Computed values

[Hf(C$_{2}$H$_{3}$O$_{2}$)(OH)$_{5}$]²⁻(aq), distorted pentagonal bipyramidal, singlet, ligand bound by 2 carboxyl O; ligand, in any protonation state: acetate
functional: ωB97M-V/SMD//B3LYP-D4 with no outer waters
Wiberg bond index between Hf and the carboxyl O of the ligand: 0.26
minimum Hf–OH Wiberg bond order: 0.61
max. WBI(Hf–OH): 0.67